First-principles data

1. CoAuAgSn2 (space group P3m1, No. 156): HSE03 density of states within about 0.2 eV of the Fermi level 0.364 states/eV per atom, spin polarisation near the Fermi level -18.48 %, largest spin moment on one atom 1.450 μB
2. HfAuIn (space group P-6m2, No. 187), (11-20) face, 9.3 Å film: r2SCAN (remark: doubtful) density of states within about 0.2 eV of the Fermi level 0.622 states/eV per atom
3. Sc2PBi (space group R3m), (11-20) surface, 7.4 Å film: r2SCAN density of states within about 0.2 eV of the Fermi level 0.574 states/eV per atom
4. BaCo2B2 (space group I4/mmm, No. 139), (101) face, 13.7 Å film: HSE12 density of states within about 0.2 eV of the Fermi level 0.227 states/eV per atom
5. HfBiTe (space group R-3m, No. 166), two-dimensional crystal, 4 layers: rev-vdW-DF2 density of states within about 0.2 eV of the Fermi level 0.473 states/eV per atom
6. CuInSn (space group P4/nmm, No. 129), (100) face, 11.2 Å film: HSE06 (remark: doubtful) density of states within about 0.2 eV of the Fermi level 0.364 states/eV per atom
7. half-Heusler HoNiBi, (110) face, 4.5 Å film: v2-sregTM density of states within about 0.2 eV of the Fermi level 1.281 states/eV per atom, spin polarisation near the Fermi level -80.50 %, largest spin moment on one atom 3.793 μB
8. VPd5 (space group Cmmm, No. 65), (100) face, 7.7 Å film: PBEsol density of states within about 0.2 eV of the Fermi level 1.025 states/eV per atom, spin polarisation near the Fermi level 30.30 %, largest spin moment on one atom 0.666 μB
9. MgSc4Zr (space group P4/mmm, No. 123), (101) face, 12.4 Å film: HSE06 density of states within about 0.2 eV of the Fermi level 0.948 states/eV per atom
10. HfTi2Te6 (space group P-31m, No. 162), two-dimensional crystal, 1 layer: r2SCAN+SOC (remark: doubtful) density of states within about 0.2 eV of the Fermi level 0.451 states/eV per atom
11. V8Ni (space group I4/mmm, No. 139), (100) face, 8.7 Å film: r2SCAN (remark: doubtful: the cells may be in different spin or electronic states, so their differences needn't come from the stated change) density of states within about 0.2 eV of the Fermi level 1.370 states/eV per atom
12. MgHf2Ir3 (space group P4/mmm), (101) surface, 15.0 Å film: HSEsol density of states within about 0.2 eV of the Fermi level 0.265 states/eV per atom
13. LaYBi (space group P4/nmm, No. 129), (100) face, 4.6 Å film: r2SCAN density of states within about 0.2 eV of the Fermi level 1.382 states/eV per atom
14. Cr2RhN (space group R3m, No. 160): r2SCAN+rVV10 density of states within about 0.2 eV of the Fermi level 0.862 states/eV per atom, mean Fermi velocity 2.748 10⁵ m/s
15. TiIrAl2 (space group I-4m2, No. 119), (100) face, 11.7 Å film: r2SCAN density of states within about 0.2 eV of the Fermi level 0.479 states/eV per atom
16. Hf5NbRu6 (space group Immm, No. 71), (001) face, 20.3 Å film: LDA density of states within about 0.2 eV of the Fermi level 0.458 states/eV per atom
17. W (space group Pm-3n, No. 223), (311) face, 5.1 Å film: PBEsol density of states within about 0.2 eV of the Fermi level 1.073 states/eV per atom
18. Y2PtTe (space group R3m, No. 160), (11-20) face, 8.3 Å film: PBEsol density of states within about 0.2 eV of the Fermi level 0.423 states/eV per atom
19. Sc3Mn2PdGe3 (space group Amm2, No. 38), (010) face, 5.6 Å film: HSE03 (remark: not the ground state) density of states within about 0.2 eV of the Fermi level 0.490 states/eV per atom, spin polarisation near the Fermi level 51.94 %, largest spin moment on one atom 4.148 μB
20. Ag7In3 (space group C2/m): PBEsol density of states within about 0.2 eV of the Fermi level 0.262 states/eV per atom
21. Ba2SrAg (space group Pnma, No. 62), (100) face, 4.2 Å film: vdW-DF-cx density of states within about 0.2 eV of the Fermi level 1.031 states/eV per atom
22. GaGe2Bi (space group I-42d, No. 122): r2SCAN density of states within about 0.2 eV of the Fermi level 0.071 states/eV per atom
23. Ti2V2Ir (space group I4/mmm, No. 139): PBEsol density of states within about 0.2 eV of the Fermi level 0.995 states/eV per atom, shear modulus (Hill average) 80.50 GPa, Young's modulus (Hill average) 212.5 GPa, elastic constant C11 311.1 GPa, elastic constant C12 119.5 GPa, elastic constant C13 149.6 GPa
24. Rh3NiGa2 (space group P-3m1, No. 164), (11-20) face, 8.4 Å film: r2SCAN density of states within about 0.2 eV of the Fermi level 0.548 states/eV per atom, spin polarisation near the Fermi level -42.72 %, largest spin moment on one atom 1.043 μB